Computed values

When the reaction Si3H8(g) + H* → Si2H5* + SiH4(g) (exchange with a surface group; the molecule's Si atom gives one of its own H atoms to the leaving group, and takes the surface's) at a surface Si atom that is rebonded to a step on H-covered Si(001)-2×1 with rebonded SB steps (slab model with a 4.73 nm² lateral cell) is calculated with transition-state theory on ωB97M-V//r²SCAN+rVV10 (remark: not checked against measurements), the log10(k/s⁻¹) from the adsorbed state at 800 °C is 4.3 and the log10(k/s⁻¹) from the adsorbed state at 1000 °C is 5.6.

When the reaction PH2* → PH* + H* (decomposition of an adsorbed fragment; the group's H moves to a surface Si atom that is two bonds from its site, and its P atom bonds to a surface Si atom that is two bonds from its site) at the two atoms of one dimer (Si-PH2 and Ge-H) on otherwise clean Si(001)-(2×1) surface (slab model with a 2.36 nm² lateral cell) is calculated with transition-state theory on RPBE//r²SCAN+rVV10 (remark: r2SCAN+rVV10 missed its lab check on barriers; a bare dimer is flat rather than buckled in some state; a spin crossing wasn't calculated; its electronic state is in doubt), the log10 k (k in s⁻¹) at 400 °C is 3.8, the log10 k (k in s⁻¹) at 600 °C is 5.9, the log10 k (k in s⁻¹) at 800 °C is 7.2 and the log10 k (k in s⁻¹) at 1000 °C is 8.1.

We ran transition-state theory on HSE06-D3(BJ)//r²SCAN+rVV10 on the reaction O-H* + SiH2Me2 → O-SiHMe2* + H2 (first ligand exchange) on amorphous SiO$_{2}$ with 4.1 × 10¹⁴ OH groups/cm² (simulation box cross-sectional area: 1.45 nm2) (remark: r2SCAN+rVV10 missed its lab check on barriers; one patch of a glass that a learned potential made) and found that its log10(k/s⁻¹) from the adsorbed state at 300 °C is -1.5 and its log10(k/s⁻¹) from the adsorbed state at 400 °C is 0.5.